RaSrZr₂O₆ (space group P4/mmm); r2SCAN+rVV10; mass density: 6.71 g/cm^3; E_coh per atom: 6.87 eV/atom
CsLaW₂O₈ (space group I4̄); r2SCAN; mass density: 6.49 g/cm^3; E_compound − E_competing phases: 91 meV/atom; E_coh per atom: 6.28 eV/atom
TlMgCl₃ (space group Pm3̄m); PBEsol; mass density: 4.63 g/cm^3
KFeF₃ (space group Cmmm); r2SCAN+U; mass density: 3.61 g/cm^3; E_compound − E_competing phases: -21 meV/atom
ZrSnS2 (space group P63/mmc); r2SCAN; mass density: 4.73 g/cm^3; E_compound − E_competing phases: 111 meV/atom; E_coh per atom: 4.95 eV/atom; density of states at the Fermi level: 0.50 per eV per atom
CuAl2-type Zr₂Rh; r2SCAN+rVV10; mass density: 8.03 g/cm^3; E_compound − E_competing phases: 12 meV/atom; E_coh per atom: 6.50 eV/atom; density of states at the Fermi level: 1.36 per eV per atom
TaO₂ (space group I4₁/amd); r2SCAN; mass density: 10.04 g/cm^3; E_compound − E_competing phases: 113 meV/atom; E_coh per atom: 7.32 eV/atom; density of states at the Fermi level: 0.21 per eV per atom; vs expt.: TaO2 (phase not stated): density = 10 g/cm³ (tetragonal)
TlHgTaS₄ (space group I4̄); PBE; mass density: 5.67 g/cm^3; E_compound − E_competing phases: 71 meV/atom; E_coh per atom: 3.77 eV/atom
hexagonal Na3Bi (space group P63/mmc); r2SCAN+rVV10; mass density: 3.81 g/cm^3; E_compound − E_competing phases: -127 meV/atom; E_coh per atom: 1.98 eV/atom; vs expt.: density = 3.7 g/cm³
Y₂TcH₆ (space group P3̄m1); PBEsol; mass density: 5.40 g/cm^3; density of states at the Fermi level: 0.50 per eV per atom
YPd₂Be₃ (space group P6/mmm); PBEsol; mass density: 6.57 g/cm^3; density of states at the Fermi level: 0.50 per eV per atom
BaTb₂O₄ (space group Pnma); r2SCAN; mass density: 7.81 g/cm^3; E_compound − E_competing phases: -30 meV/atom
Sn(SO4)Cl2 (space group P4/n); r2SCAN+rVV10; mass density: 2.76 g/cm^3; E_coh per atom: 3.99 eV/atom
Li2ZnGeO4 (space group Pc); r2SCAN; mass density: 4.16 g/cm^3; E_compound − E_competing phases: -35 meV/atom; E_coh per atom: 4.53 eV/atom
HfS₃ (space group P2₁/m); r2SCAN+rVV10; mass density: 5.58 g/cm^3; E_compound − E_competing phases: -39 meV/atom; E_coh per atom: 5.37 eV/atom; vs expt.: density = 5.7 g/cm³
rock salt HgO; optB86b-vdW; mass density: 12.41 g/cm^3; E_compound − E_competing phases: 138 meV/atom; density of states at the Fermi level: 0.35 per eV per atom; vs expt.: HgO (montroydite, Pnma): density = 11.21 g/cm³ (298 K, X-ray density)
ZnSb₂ (space group P4₃2₁2); r2SCAN+rVV10; mass density: 6.37 g/cm^3; E_compound − E_competing phases: 73 meV/atom; E_coh per atom: 2.41 eV/atom
LiBeB₄N₅ (space group Pbcm); r2SCAN+rVV10; mass density: 2.17 g/cm^3; E_compound − E_competing phases: 22 meV/atom; E_coh per atom: 6.26 eV/atom
NbW₃ (space group P4/mmm); r2SCAN; mass density: 16.36 g/cm^3; E_compound − E_competing phases: 15 meV/atom; E_coh per atom: 7.63 eV/atom; density of states at the Fermi level: 0.39 per eV per atom
K₄Hf₃Se₁₄ (space group C2/c); r2SCAN+rVV10; mass density: 5.09 g/cm^3; E_coh per atom: 4.08 eV/atom
AuBiAs₆P₈ (space group Pnma); r2SCAN; mass density: 4.65 g/cm^3; E_compound − E_competing phases: 15 meV/atom; E_coh per atom: 3.15 eV/atom
Ba₄OBr₆ (space group P6₃mc); r2SCAN+rVV10; mass density: 4.78 g/cm^3; E_compound − E_competing phases: -35 meV/atom; E_coh per atom: 4.55 eV/atom
Li₂UF₅ (space group Cmmm); r2SCAN+U; mass density: 6.84 g/cm^3
PbAl2I8 (space group P2/c); r2SCAN+rVV10; mass density: 4.54 g/cm^3; E_compound − E_competing phases: -13 meV/atom; E_coh per atom: 2.77 eV/atom
LiBaSb (space group P6₃/mmc); r2SCAN; mass density: 4.58 g/cm^3; E_compound − E_competing phases: -65 meV/atom; E_coh per atom: 3.20 eV/atom
ordered In₀.₅Al₀.₅Sb (space group R3m); r2SCAN+rVV10; mass density: 5.03 g/cm^3; E_compound − E_competing phases: 15 meV/atom; E_coh per atom: 3.20 eV/atom
MnCu₂P₂ (space group P4̄m2); r2SCAN; mass density: 5.11 g/cm^3; E_compound − E_competing phases: 109 meV/atom; E_coh per atom: 3.75 eV/atom; density of states at the Fermi level: 0.29 per eV per atom
KCu₂Se₂ (space group C2/m); r2SCAN+rVV10; mass density: 4.56 g/cm^3; E_coh per atom: 3.49 eV/atom; density of states at the Fermi level: 0.407 per eV per atom
LiCrF₆ (space group R3̄); r2SCAN+U; mass density: 3.10 g/cm^3; E_compound − E_competing phases: -22 meV/atom
SrNi₂Ge₂ (space group I4/mmm); PBEsol; mass density: 6.73 g/cm^3; density of states at the Fermi level: 0.65 per eV per atom
NaLaCo4B4 (space group P4/mmm); r2SCAN; mass density: 5.67 g/cm^3; E_compound − E_competing phases: 128 meV/atom; E_coh per atom: 5.08 eV/atom; density of states at the Fermi level: 0.22 per eV per atom
Bi₂Te₃ (space group Immm); r2SCAN+rVV10; mass density: 7.42 g/cm^3; E_coh per atom: 2.69 eV/atom; vs expt.: Bi2Te3 (R-3m): cohesive energy = 2.34 eV per atom (heats of formation); Bi2Te3 (tetradymite structure, R-3m): density = 7.86 g/cm³ (from X-ray cell)